Computed values

Fr2NpO3 (space group Cmc2_1) by r²SCAN+U => Vzz at the Fr nucleus 10.5 ×10²¹ V/m², electric field gradient asymmetry η at the francium nucleus 0.58
La2CoAgC (space group P4/mmm) by r2SCAN meta-GGA => Vzz at the La nucleus -29.4 ×10²¹ V/m², electric field gradient asymmetry η at the lanthanum nucleus 0.19, magnitude of CQ(La) 146 MHz, frequency of the uppermost La NQR line 31.3 MHz, Vzz at the Co nucleus -8.19 ×10²¹ V/m², electric field gradient asymmetry η at the cobalt nucleus 0.00
RbPbIF2 (space group Cmcm) by r2SCAN meta-GGA => Vzz at the Rb nucleus 3.14 ×10²¹ V/m², electric field gradient asymmetry η at the rubidium nucleus 0.68, magnitude of CQ(Rb) 10.1 MHz, frequency of the uppermost Rb NQR line 5.44 MHz, Vzz at the Pb nucleus 8.45 ×10²¹ V/m², electric field gradient asymmetry η at the lead nucleus 0.35
TlZnCrF6 (space group P312) by r²SCAN+U => Vzz at the Tl nucleus -8.06 ×10²¹ V/m², electric field gradient asymmetry η at the thallium nucleus 0.00, Vzz at the Zn nucleus 1.86 ×10²¹ V/m², electric field gradient asymmetry η at the zinc nucleus 0.00, magnitude of CQ(Zn) 5.48 MHz, frequency of the uppermost Zn NQR line 1.64 MHz